* (101) Fe$_{5}$Al$_{4}$Si surface (P4/mmm, #123), 8.3 Å thick film: PBEsol (remark: doubtful) total magnetic moment per atom 0.41 μB/atom
* PrCoGe$_{3}$ (I4mm, #107): HSEsol calculated band gap E$_{g}$ 0.00 eV